rev-vdW-DF2 predicts that solid Gd(thd)3(C7H10N2) (C7H10N2 has SMILES CN(C)c1ccncc1) (molecular crystal, sp. gr. P21, primitive cell with 2 formula units, hypothetical packing borrowed from the Tb analogue) has a Gd-O bond length (avg.) of 2.316 Å, a Gd-N bond length (avg.) of 2.529 Å, a shortest intermolecular C···H distance of 2.68 Å, a shortest intermolecular d(H···H) of 2.12 Å, a shortest intermolecular d(C···C) of 3.39 Å and a shortest intermolecular Gd···C distance of 4.27 Å.

DD-r2SCAN gives Sc on Ti's site in anatase TiO2 (space group I41/amd) (net spin 0 μB at charge +1 and 1 μB at charge 0) (remark: the same atoms are lower as another defect; the spin is unsure; may be a broken-symmetry spin state; the host itself traps this carrier about as well) a transition level ε(+/0) measured from the VBM of 0.89 eV and a transition level ε(+/0) measured down from the CBM of 3.08 eV.

r²SCAN predicts that 4H-SiC (space group P6₃mc) in which Pb replaces 6.25% of the Si atoms (3.0×10²¹ cm⁻³) (ordered neutral h-site dopants, 4 C neighbors, undoped-host lattice (r2SCAN), site sym. 3m, w/o SOC) (remark: not checked against measurements; another form is close in energy, and other methods may prefer it) has a cell volume times rms matrix element of the dopant potential between conduction states separated by 1.18 Å⁻¹ and lying 0.00 eV from the band edge of 35 eV Å³.

r²SCAN gives Ru substituting for Ni at the Σ7 (321)[-111] symmetric tilt grain boundary in CsCl-type NiAl (solute coverage of one atom per 0.92 nm²) (remark: not checked against measurements) a segregation energy at the most stable site, relative to a substitutional site in bulk NiAl (negative = favorable segregation) of -0.16 eV.

RPBE on rescaled rev-vdW-DF2 geometries gives Rh in place of one Cu atom 5.4 Å below the Cu(100) surface (remark: the same calculation in rev-vdW-DF2 missed its lab check on pure metals) an E_sub (Rh replacing Cu, solid Rh and Cu as references) of -0.05 eV.

binary-encounter-Bethe (BEB) theory on G0W0 levels//ωB97X-D3(BJ) predicts that gaseous SiHEt3 (name: triethylsilane) (remark: not checked against measurements) has an electron-impact TICS at 100 eV of 21.4 Å², an electron-impact TICS at 200 eV of 16.5 Å², an electron-impact TICS at 500 eV of 9.50 Å² and an electron-impact TICS at 1000 eV of 5.70 Å².

B3LYP-D4/C-PCM predicts that two-HF cleavage of the B-O bond of the BSG cluster B(OH)F-OSi(OH)3, aqueous phase (reactants plus 3 explicit H2O, preformed etchant complex conc. 1 M, associative mechanism) (remark: this method missed its lab check; rough, as its top isn't a saddle; a lower path may exist) has an increase in Gibbs energy at 25 °C across the pair of points setting the barrier in ωB97M-V of 48.3 kJ/mol.

PBE0-D3(BJ)/SMD//B3LYP-D4 with no outer waters gives the aqueous conversion of [WO(C2O4)(OH)(H2O)2] (distorted octahedral, doublet, ligand bound by 2 carboxyl O) to [WO(C2O4)(OH)(H2O)] (trigonal bipyramidal, doublet, ligand bound by 2 carboxyl O) (balanced by liquid water; ligand, in any protonation state: oxalate) (remark: not checked against measurements) a ΔG°(25 °C) of 10.1 kJ/mol.